formula & symmetry & functional & result \\
\hline
La4PdN & C2/c & r²SCAN & g(E$_{F}$) 1.01 per eV per atom \\
C11H15ClN4O & P-1 & r²SCAN+rVV10 & volume 9.1 Å3/atom \\
Ga$_{5}$P$_{3}$Te$_{2}$S & No. 25 & r²SCAN & compression modulus 60 GPa \\
AlInLa & No. 62 & r²SCAN & average volume of lanthanum atoms by Bader partitioning 25.4 Å3; average volume of indium atoms by Bader partitioning 30.8 Å3; average volume of aluminum atoms by Bader partitioning 22.3 Å3 \\
Sr$_{13}$Ba$_{3}$ & No. 38 & r²SCAN & mean Bader charge on barium atoms 0.29 e; mean Bader charge on strontium atoms -0.07 e \\
Mn3Cr3Ti2O16 & P1 & r²SCAN+U & number of 2p electrons per oxygen atom in filled states 4.8; VBM-referenced center of mass of the occupied O 2p partial DOS -3.25 eV \\
Ni$_{2}$NbB$_{2}$ & No. 139 & r²SCAN & number of 4d electrons per niobium atom in filled states 4.1; occupied Nb 4d band center relative to the Fermi level -3.47 eV; number of 3d electrons per nickel atom in filled states 8.7; occupied Ni 3d band center relative to the Fermi level -2.87 eV; number of 2p electrons per boron atom in filled states 2.7; occupied B 2p band center relative to the Fermi level -4.53 eV \\
Pd$_{2}$Ca$_{3}$ & No. 148 & r²SCAN & elastic tensor component C$_{11}$ 66.8 GPa; elastic tensor component C$_{12}$ 26.0 GPa; elastic tensor component C$_{13}$ 28.1 GPa; elastic tensor component C$_{33}$ 75.0 GPa; elastic tensor component C$_{44}$ 18.0 GPa; elastic tensor component C$_{14}$ -2.8 GPa \\
RuZr$_{5}$ & No. 123 & r²SCAN & average volume of zirconium atoms by Bader partitioning 20.8 Å3; average volume of ruthenium atoms by Bader partitioning 23.3 Å3 \\
MnPtCu2 & I-4m2 & r²SCAN & nearest-neighbour Mn–Cu distance 2.64 Å; nearest-neighbour Mn–Pt distance 2.64 Å; nearest-neighbour Pt–Cu distance 2.64 Å \\
magnesium selenate & No. 62 & r²SCAN & main component V$_{zz}$ of the EFG tensor at Mg 2.13 ×10²¹ V/m²; asymmetry parameter η of the Mg EFG tensor 0.93; Mg NQCC (absolute value) 10.2 MHz; highest Mg NQR frequency 2.74 MHz; main component V$_{zz}$ of the EFG tensor at Se 1.91 ×10²¹ V/m²; asymmetry parameter η of the Se EFG tensor 0.18 \\
UCaCsCl$_{6}$ & No. 163 & r²SCAN+U & formation energy from the elements -2.43 eV per atom \\
full-Heusler SnPt$_{2}$Sc & - & r²SCAN & bare Drude plasma energy 5.91 eV; lowest plasmon energy ħω_pl 13.33 eV; plasmonic figure of merit −ε′/ε″ at 633 nm 1.2; solar-weighted absorptance of an optically thick sample 36 %; fraction of daylight transmitted by a 10-nm-thick film 53 %; ⟨ε$_{2}$^inter⟩ (800–2500 nm) 38 \\
RuFeMnV & No. 216 & r²SCAN & magnetic moment 0.00 μ_B/atom \\
AgSc$_{3}$N & No. 127 & r²SCAN & real part of the dielectric function at 633 nm 4.8; dielectric loss factor ε″ at 633 nm wavelength 13 \\
CsCdAsSe3 & P21/c & r²SCAN & r2SCAN band gap without spin-orbit coupling 2.36 eV \\